{"compound": "cubic Cs4CdPb3Br12", "space_group": "Im-3m", "method": "r2SCAN meta-GGA", "remark": "doubtful: the cell and its end members may not have kept one structure", "enthalpy of mixing ΔH_mix from the Pm-3m end members CsPbBr3 and CsCdBr3 [meV/atom]": 3.779}